r2SCAN with HSE06 band edges gives vanadium replacing magnesium in cubic perovskite potassium magnesium fluoride (in the growth that favours it most) a formation energy ΔE$_{f}$ with the Fermi level at the center of the bandgap of -0.56 eV.

r2SCAN+rVV10 with HSE06 band edges predicts that rhombohedral Ba$_{2}$BiSbO$_{6}$ (11$\bar{2}$0)/pyrite-type PtAs$_{2}$ (110) (remark: this method missed its lab check) has a CBO (Ba$_{2}$BiSbO$_{6}$ relative to PtAs$_{2}$) of 0.97 eV.

DD-RSH-CAM predicts that an antimony monovacancy (V$_{\mathrm{Sb}}$) in ordered Ga$_{0.5}$Al$_{0.5}$Sb (R3m) (site 3a at 0 0 0.63) has a (1-/1+) transition level above the valence band of 0.29 eV and a (1-/1+) transition level below the conduction band of 0.86 eV.

r2SCAN meta-GGA gives the 197Au Mössbauer spectrum of AuPt$_{2}$Sc (P4/mmm) a quadrupolar splitting for Au of -0.96 mm/s, an electric field gradient V$_{zz}$ at Au of -9.08 ×10²¹ V/m² and an Au quadrupolar asymmetry parameter η$_{Q}$ of 0.00.

r2SCAN+rVV10 predicts that UCs$_{2}$S$_{2}$Cl$_{2}$ (I4/mmm) has a cohesive energy E$_{c}$ of 4.39 eV/atom and a crystallographic density D$_{x}$ of 4.35 g/cm^3.

r2SCAN meta-GGA predicts that GaAuNi$_{3}$La (P2/m) has an electric field gradient V$_{zz}$ at Au of -24.4 ×10²¹ V/m² and an Au quadrupolar asymmetry parameter η$_{Q}$ of 0.78.

r2SCAN + SOC predicts that Ga$_{5}$CrLa (P4/mmm) has a Cr orbital moment for magnetization along the a axis of -0.017 μB.

r2SCAN with HSE06 band edges predicts that promethium replacing copper (Pm$_{\mathrm{Cu}}$) in VCu$_{3}$Te$_{3}$S (R3m) (remark: further charges may be stable) has a N$_{unpaired}$ (excluding 4f, q = 0) of 2.

r2SCAN with HSE06 band edges gives a magnesium self-interstitial (Mg$_{\mathrm{i}}$) in ordered Mg$_{0.8}$Zn$_{0.2}$O (C2/m) (remark: further charges may be stable) a (1+/2+) double donor level above the valence band of 3.81 eV, a (1+/2+) double donor level below the conduction band of 1.59 eV, a (0/1+) donor level above the valence band of 4.39 eV and a (0/1+) donor level below the conduction band of 1.01 eV.

HSE06 hybrid DFT predicts that B vacancy in Ag3BO3 (R-3c) (remark: further charges may be stable) has a (0/1+) donor level above the valence band of 1.24 eV and a (0/1+) donor level below the conduction band of 0.97 eV.

r2SCAN with HSE06 band edges gives Ca on Zr's site in CaZrSi2O7 (C2) (in the growth that favours it most) a formation energy ΔE$_{f}$ with the Fermi level at the center of the bandgap of 0.86 eV.

r2SCAN+rVV10 gives Cs3Ca2Cl6 (I4/mmm) an n-type DOS effective mass of 4.3 m₀, a conduction band effective density of states N$_{c}$ at 300 K of 2.2e+20 cm^-3, an energy difference from the first conduction band to the next with the same spin of 0.30 eV, a valence-band hole effective mass of 19 m₀, a m$_{dh}$* of 9.7 m₀ and a valence band effective density of states N$_{v}$ at 300 K of 7.6e+20 cm^-3.

GW (G₀W₀@r2SCAN) gives Zn$_{2}$CdO$_{3}$ (Cc) a calculated direct gap E$_{g}$^dir of 1.96 eV, a calculated band gap including spin-orbit coupling of 1.94 eV and a calculated smallest direct gap including spin–orbit coupling (SOC) of 1.94 eV.

r2SCAN + SOC predicts that NiPt5 (P4/mmm) has a magnetocrystalline anisotropy coefficient of -1.71 MJ/m³ and an E$_{MCA}$ of -0.94 meV per magnetic atom.

HSE06 + SOC gives CB electrons in lanthanum tritelluride (Cmcm) a thermopower S with 1e+18 carriers/cm³ at 900 K of -1 uV/K and a thermopower S with 1e+19 carriers/cm³ at 900 K of -1 uV/K.

HSE06 + SOC predicts that p-type conduction in magnesium metavanadate (C2/c) has a thermopower S with 1e+18 carriers/cm³ at 300 K of 675 uV/K, a thermopower S with 1e+19 carriers/cm³ at 300 K of 477 uV/K, a thermopower S with 1e+20 carriers/cm³ at 300 K of 282 uV/K and a thermopower S with 1e+21 carriers/cm³ at 300 K of 114 uV/K.